Simulation summary

Ga2AlIn3N3Sb3 (#157) by PET-MAD-S 1.6 (machine-learned potential) -> shear modulus (Hill average) 31.06 GPa, Young's modulus (Hill average) 81.22 GPa, elastic constant C11 106.3 GPa, elastic constant C12 49.05 GPa, elastic constant C13 46.28 GPa, elastic constant C33 141.0 GPa